DFT results

W8Ta2Hf [C2/m] | DFT-PBEsol | lowest optical phonon at the zone centre (negative if imaginary): 101.7 cm⁻¹